| Formula | Space group | Case | Theory | Remark | Result |
|---|---|---|---|---|---|
| AuCu2Zn | #47 | (110) slab, 13.1-Å-thick slab | DFT (PBEsol) | - | average DOS within approximately ±0.2 eV of the Fermi level 0.292 states/eV per atom |
| ZrCu2Zn | #225 | neutral Zr vacancy, 32 atoms per supercell, pure elements as reference | DFT-LDA | doubtful: it includes the strain energy of another functional's geometry | defect formation enthalpy ΔH_f 2.55 eV |
| chalcopyrite zinc germanium phosphide | - | W at the Ge position, 1 out of 10 | rVV10 | doubtful: it includes the strain energy of another functional's geometry | ΔE_sub 1.70 eV |
| Hf2Zr3C2N3 | #139 | - | PET-OMat-S (machine-learned potential) | - | formation enthalpy -1.53 eV/atom |
| In4Ga3AlSb8 | Pm | Si substituting for Ga (site 1 of 3), 1 in 6 | PET-MAD-S 1.6 (machine-learned potential) | - | ΔE_sub 1.09 eV |
| Zr2RuGe2 | #127 | (100) slab, 6.4-Å-thick slab | hybrid DFT (HSE06) | - | average DOS within approximately ±0.2 eV of the Fermi level 0.544 states/eV per atom |
| YAu2Ga2 | #139 | Li at the Ga position, 1 out of 10 | r2SCAN+D3(BJ)+SOC | doubtful: it includes the strain energy of another functional's geometry | ΔE_sub -0.23 eV |
| manganese ditelluride (MnTe2) | #164 | two-dimensional structure, 3 ML | LDA (VWN) | - | magnetization M 0.99 μ_B/atom |
| Fr8Hg2As3P | #6 | - | DFT (r2SCAN) | - | calculated electronic band gap 0.50 eV |
| BaCaC2O6 | P21/m | (010) surface, 7.8 Å film | DFT (r2SCAN) | - | VBM depth below vacuum 5.78 eV |
| TaNi | #129 | Mo at the Ta position, 1 out of 16 | hybrid DFT (HSE06) | - | average DOS within approximately ±0.4 eV of the Fermi level 0.415 states/eV per atom |
| YNi3Ga2 | #191 | Ca at the Y position (6-fold site), 1 out of 6 | hybrid DFT (HSE06) | - | average DOS within approximately ±0.4 eV of the Fermi level 0.395 states/eV per atom |